Compound; Space group; Case; Theory; Remark; Isotropic hyperfine coupling constant of ¹⁷⁷Hf [MHz]; Dipolar ¹⁷⁷Hf hyperfine coupling constant T (A∥ = a_iso + 2T) [MHz]
monoclinic HfO2; P21/c; Mg on Hf's site next to a vacancy of O, charge +1, spin 1/2, on the O site with 3 Hf at a mean 2.08 Å, about C1 symmetry, nucleus: Hf with 7 O at 2.04 to 2.28 Å, 2.28 Å from the atom with the most spin; PBEsol on HSE06 geometries; "this charge is never the stable one; the isotropic part lacks core polarization"; -13.9; -0.31
zircon-type HfSiO4; -; vacant Hf site, charge -3, spin 1/2, about Cs symmetry, nucleus: Hf with 8 O at 2.11 to 2.26 Å, 4.56 Å from the atom with the most spin; r²SCAN on HSE06 geometries; "this charge is never the stable one; the isotropic part lacks core polarization"; -1.57; -0.06